First-principles data

1. bare W(110), reaction MoCp2H2 → MoH(C5H5)2* + H* (MoCp2H2 = bis(cyclopentadienyl)dihydridomolybdenum) at a full inhibitor layer of butanethiol (bound by BuSH → C4H9* + S* + ½ H2; 2.7 per nm²), less one molecule per cell,, 1.48 nm² cell, gas at 10 Pa: transition-state theory on r2SCAN+rVV10 (remark: not checked against measurements; assumes that the H is carried off; the inhibitors move aside, over an unknown barrier; with estimated vibrations) log10 of the net rate per site in s⁻¹ at 150 °C, ignoring competing reactions 4.2, log10 of the net rate per site in s⁻¹ at 250 °C, ignoring competing reactions 4.2, log10 of the net rate per site in s⁻¹ at 350 °C, ignoring competing reactions 4.1
2. methyl-terminated amorphous SiO2 with residual OH (2.8 Si-CH3 and 1.4 OH per nm²), a model of SiOCH, reaction O-H* + Ru(EtCp)2 → O-Ru(EtCp)* + EtCpH (Ru(EtCp)2 = bis(ethylcyclopentadienyl)ruthenium) at a full inhibitor layer of butanoic acid (bound by nPrCOOH + OH* → C4H7O2* + H2O; 0.7 per nm²), 1.45 nm² surface unit cell, gas-phase pressure of 10 Pa: transition-state theory on HSE06-D3(BJ)//r2SCAN+rVV10 (remark: not checked against measurements; one patch of a glass that a learned potential made; the slab may have a lower form; with estimated vibrations) log10 of the net rate per site in s⁻¹ at 150 °C, ignoring competing reactions -25.1, log10 of the net rate per site in s⁻¹ at 250 °C, ignoring competing reactions -19.6, log10 of the net rate per site in s⁻¹ at 350 °C, ignoring competing reactions -16.1
3. bare Ru(0001), reaction Hf(NMe2)4 → Hf(NMe2)3* + NMe2* (Hf(NMe2)4 = tetrakis(dimethylamido)hafnium) at a full inhibitor layer of iodoethane (bound by EtI → C2H4* + I* + ½ H2; 2.5 per nm²), less one molecule per cell,, 1.57 nm² cell, gas at 10 Pa: transition-state theory on optB88-vdW//r2SCAN+rVV10 (remark: not checked against measurements; the inhibitors move aside, over an unknown barrier; the product can fall back, so it assumes a further step that takes 1 s; with estimated vibrations) log10 of the net rate per site in s⁻¹ at 150 °C, ignoring competing reactions -7.3, log10 of the net rate per site in s⁻¹ at 250 °C, ignoring competing reactions -9.7, log10 of the net rate per site in s⁻¹ at 350 °C, ignoring competing reactions -11.3
4. amorphous HfO2 with 6.7 OH/nm², reaction O-H* + HfCl4 → O-HfCl3* + HCl at a full inhibitor layer of ethanol (bound by EtOH + OH* → C2H5O* + H2O; 5.9 per nm²), less one molecule per cell,, 1.19 nm² surface unit cell, gas-phase pressure of 10 Pa: transition-state theory on HSE06-D3(BJ)//r2SCAN+rVV10 (remark: not checked against measurements; one patch of a glass that a learned potential made; with estimated vibrations) log10 of the net rate per site in s⁻¹ at 150 °C, ignoring competing reactions -4.0, log10 of the net rate per site in s⁻¹ at 250 °C, ignoring competing reactions -3.5, log10 of the net rate per site in s⁻¹ at 350 °C, ignoring competing reactions -3.1
5. Mo(cht)(CO)2* on a-Si3N4 (4.3 NH2 and 4.3 NH per nm²), formed via Mo(cht)(CO)3 → Mo(cht)(CO)2* + CO, reaction Mo(cht)(CO)2* + H2 → Mo(cht)(CO)2(H2) (which leaves the surface), 1.16 nm² surface unit cell, gas-phase pressure of 10 Pa: transition-state theory on optB88-vdW//r2SCAN+rVV10 (remark: not checked against measurements; a lower path may exist; its edge-sharing tetrahedra may be unusually reactive; one patch of a glass that a learned potential made; the slab has a lower form) log10 of the net rate per site in s⁻¹ at 150 °C, ignoring competing reactions -8.2, log10 of the net rate per site in s⁻¹ at 250 °C, ignoring competing reactions -5.9, log10 of the net rate per site in s⁻¹ at 350 °C, ignoring competing reactions -4.3, log10 of the net rate per site in s⁻¹ at 450 °C, ignoring competing reactions -3.2
6. TiN(111), with a full layer of O in the places of the next N, and H on one O in three, reaction O-H* + HfCpCl3 → O-HfCl3* + CpH (HfCpCl3 = trichloro(cyclopentadienyl)hafnium), 0.93 nm² cell, gas at 10 Pa: transition-state theory on optB88-vdW//r2SCAN+rVV10 (remark: r2SCAN+rVV10 missed its lab check on sticking probabilities; with estimated vibrations) log10 of the net rate per site in s⁻¹ at 150 °C, ignoring competing reactions 0.0, log10 of the net rate per site in s⁻¹ at 250 °C, ignoring competing reactions -0.4, log10 of the net rate per site in s⁻¹ at 350 °C, ignoring competing reactions -0.6, log10 of the net rate per site in s⁻¹ at 450 °C, ignoring competing reactions -0.8
7. bare Mo(110) slab, reaction AlEt3 → C6H14Al* + H* (by C-H scission; AlEt3 = triethylaluminium) at a full inhibitor layer of aniline (bound by aniline → C6H6N* + ½ H2; 2.6 per nm²), 1.54 nm² surface unit cell, gas-phase pressure of 10 Pa: transition-state theory on r2SCAN+rVV10 (remark: not checked against measurements; assumes that the H is carried off; other bonds change too; with estimated vibrations) log10 of the net rate per site in s⁻¹ at 150 °C, ignoring competing reactions -14.5, log10 of the net rate per site in s⁻¹ at 250 °C, ignoring competing reactions -12.3, log10 of the net rate per site in s⁻¹ at 350 °C, ignoring competing reactions -10.7
8. amorphous Al2O3 with 7.2 OH per nm², reaction O-[C3H9Si]* + MoCp2H2 → O-MoH(C5H5)2* + [C3H9Si]H (MoCp2H2 = bis(cyclopentadienyl)dihydridomolybdenum) at a full inhibitor layer of (dimethylamino)trimethylsilane (bound by SiMe3(NMe2) + H* → SiC3H9* + C2H7N; 2.7 per nm²), 1.11 nm² cell, gas at 10 Pa: transition-state theory on optB88-vdW//r2SCAN+rVV10 (remark: not checked against measurements; from a constrained structure, not a true saddle; one patch of a glass that a learned potential made; the slab has a lower form; with estimated vibrations) log10 of the net rate per site in s⁻¹ at 150 °C, ignoring competing reactions -31.9, log10 of the net rate per site in s⁻¹ at 250 °C, ignoring competing reactions -26.0, log10 of the net rate per site in s⁻¹ at 350 °C, ignoring competing reactions -21.9